Simulation summary

Crystal  Functional  Remark  Result
amorphous (In<sub>2</sub>O<sub>3</sub>)<sub>0.562</sub>(SiO<sub>2</sub>)<sub>0.438</sub>  r²SCAN+rVV10  a learned potential made the glass  mass density 5.705 g/cm3; tensile modulus 98.2 GPa; average coordination number of the cations 5.24; average distance between bonded atoms 2.051 Å; formation energy E<sub>f</sub> -2.15 eV per atom
amorphous Si82Ca18 oxide  r²SCAN+rVV10  a learned potential made the glass  mass density 2.428 g/cm3; tensile modulus 69.2 GPa; average coordination number of the cations 4.29; average distance between bonded atoms 1.792 Å; formation energy E<sub>f</sub> -3.04 eV per atom
amorphous Ge<sub>30</sub>Sb<sub>38</sub>Te<sub>32</sub> (at.%)  r²SCAN+rVV10  a learned potential made the glass  mass density 5.821 g/cm3; tensile modulus 34.3 GPa; average number of nearest neighbors per atom 3.10; average distance between bonded atoms 2.753 Å; formation energy E<sub>f</sub> 0.0883 eV per atom
amorphous (GeO<sub>2</sub>)<sub>0.526</sub>(ZnO)<sub>0.421</sub>(Ga<sub>2</sub>O<sub>3</sub>)<sub>0.053</sub>  r²SCAN+rVV10  a learned potential made the glass  mass density 4.883 g/cm3; tensile modulus 78.6 GPa; average coordination number of the cations 4.46; average distance between bonded atoms 1.880 Å; formation energy E<sub>f</sub> -1.72 eV per atom